Computed values

- NiAs-type TiTe: PBEsol calculated density 7.15 g/cm^3, density of states at the Fermi level 0.66 per eV per atom
- Zr2N [P-3m1], no spin: rev-vdW-DF2 calculated density 6.71 g/cm^3, density of states at the Fermi level 1.21 per eV per atom
- Na2Bi [P-62c]: r2SCAN calculated density 4.83 g/cm^3, energy above the convex hull of competing phases 7 meV atom⁻¹, cohesive energy (E_coh) 1.94 eV/atom, density of states at the Fermi level 0.21 per eV per atom
- GeNBr [Cm]: r2SCAN+rVV10 calculated density 4.16 g/cm^3, energy above the convex hull of competing phases 41 meV atom⁻¹, cohesive energy (E_coh) 3.82 eV/atom
- Li2SrMn2N2 [I41/amd]: r2SCAN calculated density 3.96 g/cm^3, energy above the convex hull of competing phases -21 meV atom⁻¹, cohesive energy (E_coh) 3.60 eV/atom, density of states at the Fermi level 0.22 per eV per atom
- α-NaVO3: r2SCAN+U calculated density 2.92 g/cm^3, energy above the convex hull of competing phases -44 meV atom⁻¹ [experiment: density 2.91 g/cm³ (α, monoclinic, single crystal, calculated from measured cell, X-ray density)]
- Cs2NaAu [R-3m]: PBE calculated density 3.24 g/cm^3, energy above the convex hull of competing phases 63 meV atom⁻¹, cohesive energy (E_coh) 1.51 eV/atom, density of states at the Fermi level 0.50 per eV per atom
- CsAuBr2 [I4/mcm]: r2SCAN+rVV10 calculated density 5.54 g/cm^3, cohesive energy (E_coh) 2.98 eV/atom
- LiAlSi2O6 [C222]: r2SCAN+D4 calculated density 2.36 g/cm^3 [experiment: LiAlSi2O6 (spodumene, C2/c): density 3107 kg/m³ (single crystal)]
- Sr4Mn2Fe2O9 [I4mm]: r2SCAN calculated density 5.30 g/cm^3, energy above the convex hull of competing phases 78 meV atom⁻¹, cohesive energy (E_coh) 5.26 eV/atom, density of states at the Fermi level 0.04 per eV per atom
- Ca4Ni3C18 [P-3m1]: r2SCAN+rVV10 calculated density 3.19 g/cm^3, energy above the convex hull of competing phases 105 meV atom⁻¹, cohesive energy (E_coh) 6.55 eV/atom, density of states at the Fermi level 0.31 per eV per atom
- W4Si8N16Se3 [Pc]: r2SCAN+rVV10 calculated density 5.57 g/cm^3, energy above the convex hull of competing phases 22 meV atom⁻¹, cohesive energy (E_coh) 6.10 eV/atom
- MnCo3 [Pm-3m]: r2SCAN calculated density 8.21 g/cm^3, cohesive energy (E_coh) 4.32 eV/atom, density of states at the Fermi level 0.818 per eV per atom
- CoMnO3 [R-3]: r2SCAN+rVV10 calculated density 5.73 g/cm^3, energy above the convex hull of competing phases -10 meV atom⁻¹, cohesive energy (E_coh) 5.19 eV/atom
- SrLaMnFeO6 [R3]: r2SCAN+U calculated density 6.21 g/cm^3, energy above the convex hull of competing phases -18 meV atom⁻¹
- LiAlVO4 [Imma]: r2SCAN calculated density 3.71 g/cm^3, energy above the convex hull of competing phases 69 meV atom⁻¹, cohesive energy (E_coh) 5.82 eV/atom
- ICl [P21/c]: r2SCAN+D4 calculated density 3.86 g/cm^3, energy above the convex hull of competing phases -15 meV atom⁻¹ [experiment: density 3.86 g/cm³ (293 K, approximate)]
- NbV2Al [Fm-3m]: PBEsol calculated density 6.22 g/cm^3
- ScNbPt2Sn2 [I-42d]: r2SCAN calculated density 10.19 g/cm^3, energy above the convex hull of competing phases -112 meV atom⁻¹, cohesive energy (E_coh) 5.68 eV/atom
- MnVN2 [Cmcm]: r2SCAN calculated density 6.24 g/cm^3, energy above the convex hull of competing phases 94 meV atom⁻¹, density of states at the Fermi level 0.13 per eV per atom
- RbZr2S4 [P21/m], no spin: r2SCAN+rVV10 calculated density 3.53 g/cm^3, cohesive energy (E_coh) 5.44 eV/atom, density of states at the Fermi level 0.362 per eV per atom
- Ag4SO4 [I-42m]: r2SCAN calculated density 6.31 g/cm^3, cohesive energy (E_coh) 3.59 eV/atom, density of states at the Fermi level 0.02 per eV per atom
- ScPtCu [Cmcm]: r2SCAN calculated density 10.26 g/cm^3, energy above the convex hull of competing phases 15 meV atom⁻¹, cohesive energy (E_coh) 5.40 eV/atom, density of states at the Fermi level 0.59 per eV per atom
- Li11BiO8 [Cm], no spin: r2SCAN calculated density 3.83 g/cm^3, cohesive energy (E_coh) 3.96 eV/atom
- CrVO4-type InPO4: r2SCAN calculated density 4.78 g/cm^3, cohesive energy (E_coh) 5.11 eV/atom [experiment: density 4.9 g/cm³]
- BeGeN2 [P41212]: r2SCAN calculated density 4.75 g/cm^3, energy above the convex hull of competing phases 49 meV atom⁻¹, cohesive energy (E_coh) 5.03 eV/atom
- PbCrO3 [Imma]: r2SCAN+rVV10 calculated density 9.02 g/cm^3, energy above the convex hull of competing phases 87 meV atom⁻¹, cohesive energy (E_coh) 4.90 eV/atom, density of states at the Fermi level 0.34 per eV per atom
- CeB6 [Pm-3m]: r2SCAN calculated density 4.83 g/cm^3, energy above the convex hull of competing phases -72 meV atom⁻¹, cohesive energy (E_coh) 6.46 eV/atom, density of states at the Fermi level 0.34 per eV per atom [experiment: density 4.87 g/cm³ (cubic)]
- RbCr2RuO8 [C2/m]: r2SCAN calculated density 3.66 g/cm^3, energy above the convex hull of competing phases 16 meV atom⁻¹, cohesive energy (E_coh) 4.84 eV/atom
- SiN2H2 [I-42d]: r2SCAN calculated density 2.09 g/cm^3, cohesive energy (E_coh) 4.57 eV/atom
- RbMnAs [P4/nmm]: PBE calculated density 3.55 g/cm^3, energy above the convex hull of competing phases -43 meV atom⁻¹, cohesive energy (E_coh) 2.90 eV/atom, density of states at the Fermi level 0.36 per eV per atom
- NbOCl3 [P42nm]: r2SCAN+D4 calculated density 3.04 g/cm^3, energy above the convex hull of competing phases -21 meV atom⁻¹ [experiment: NbOCl3 (P42/mnm): density 3.05 g/cm³]